Calculated properties

PBEsol gives In3Al2P3As2 (#44) (on the lattice of In3Ga2P3As2) (remark: without LO-TO splitting) a highest Γ-point phonon frequency of 407 cm-1.

SCAN+rVV10 predicts that Fe6Co4NiPd (#12) has a net spin moment of 2.16 μB per atom.

LDA predicts that ZrTiSe3S3 (Pm) has a ΔE_mix vs. Pm ZrTiS6 and Pm ZrTiSe6 of 8.213 meV atom⁻¹.

HSE06 predicts that VFeO3 (R3c) has a maximum local spin moment of 4.145 μB and a ΔE_mix vs. R-3c Fe2O3 and R-3c V2O3 of -176.5 meV atom⁻¹.

MS1 predicts that GeIBr2 (#12) (remark: doubtful: it includes the strain energy of another functional's geometry) has a heat of formation of -0.59 eV atom⁻¹.

HISS predicts that BaPtGaSn2 (#107) has a calculated electronic band gap of 0.00 eV.

PET-OMAD-S (machine-learned potential) gives Sc2AgGa (#123) a heat of formation of -0.49 eV atom⁻¹.

r2SCAN predicts that GeSi2 (#164) (remark: without LO-TO splitting) has a highest Γ-point phonon frequency of 496 cm-1.

HSE06 gives Sr3Au2Mg2P4 (P-3m1) a lowest zone-center optical phonon frequency (negative if imaginary) of 45.88 cm-1.

SevenNet-0 (machine-learned potential) gives Ti4MoCu3 (#99) a heat of formation of -0.10 eV atom⁻¹.

r2SCAN gives Ta2Zr2VN5 (#187) a heat of formation of -1.33 eV atom⁻¹.

PBEsol+DMFT predicts that Zr2Ni2Sn (#65) has a largest long-lived d-shell local moment in the paramagnetic state of 0.032 μB, a largest equal-time local magnetic moment of any d shell of 1.038 μB and a mass enhancement factor of 1.093.

r2SCAN predicts that KAuO2 (C2/m) has an optical absorption threshold at 10 per micron of 3.251 eV, an optical reflectance for 589 nm light of 15.63 %, an optical constant n at 589 nm of 2.307, an imaginary refractive index (589 nm) of 0.032 and an imaginary refractive index (193 nm) of 1.230.

r²SCAN+D3(BJ)-ATM gives CsTlO2 (#166) an atomic volume of 18.2 Å³ per atom.

MN15-L predicts that InAl2P2Sb (#8) (-1.2% uniaxial strain along [100]) has a calculated electronic band gap of 1.30 eV.

PBEsol gives Ba4As2ClBr (#10) a calculated minimum direct energy gap of 0.986 eV.